DFT results

| formula | symmetry | case | experiment | functional | remark | incompressibility [GPa] |
|---|---|---|---|---|---|---|
| Sc3Hf2TaCo6 | Cmmm | on the lattice of Sc3Hf2TaIr6 | - | r2SCAN | - | 91 |
| BaHfAs2O8 | P-3m1 | - | - | r2SCAN | - | 67 |
| MnCu2B4 | Immm | - | - | MACE-MPA-0 (machine-learned potential) | doubtful: it relaxed to a cell whose proportions differ from the given one's by over 8% | 127 |
| aluminum niobate (AlNbO4) | Cmcm | - | - | PBEsol | - | 99 |
| MgHg4Se2Te3 | I-4m2 | - | - | SevenNet-l3i5 (machine-learned potential) | - | 37 |
| Sr2LaSnO | P4/mmm | - | - | r2SCAN | - | 57 |
| VCo2 | Immm | - | - | PET-OMat-S (machine-learned potential) | - | 192 |
| CuSnCl3 | Pm | - | - | PBEsol | - | 14 |
| carbon dioxide-I | - | - | bulk modulus = 6.35 GPa (150 K, adiabatic) | PET-OMat-S+D3(BJ) (machine-learned potential) | - | 7 |
| Pt3ZrO | Pm-3m | - | - | r2SCAN | - | 193 |
| BeSnPAs | Cc | - | - | HSE06 | - | 75 |
| La2AuCdSi2 | P-6m2 | - | - | SevenNet-0 (machine-learned potential) | - | 73 |
| CuSnSb | F-43m | - | - | r2SCAN | - | 71 |
| Cu3Mg | Pm-3m | - | - | EAM (force field) | - | 99 |
| Cu2ZnIn2Se5 | Cm | on the lattice of Cu2CdIn2Se5 | - | r2SCAN | - | 49 |
| AuPd4In | Cmmm | - | - | HSE06 | doubtful: it relaxed to a cell whose proportions differ from the given one's by over 8% | 151 |
| MoCo3Si2 | P4/mmm | - | - | SevenNet-l3i5 (machine-learned potential) | - | 325 |
| Pt3Rh2Al | Cmmm | - | - | SevenNet-0 (machine-learned potential) | - | 185 |
| Sr2Au2PAs | P-6m2 | - | - | MACE-MPA-0 (machine-learned potential) | - | 56 |
| MoOs3 | Pmmn | - | - | MACE-MPA-0 (machine-learned potential) | - | 356 |
| Cd2SeTe | R3m | - | - | r2SCAN | - | 45 |
| Nb3WMo4 | P4/mmm | - | - | r2SCAN | - | 241 |
| Ti4NiAu3 | P4/mmm | - | - | MACE-MPA-0 (machine-learned potential) | - | 131 |
| Ti3MoMn4 | Fmmm | - | - | SevenNet-0 (machine-learned potential) | - | 189 |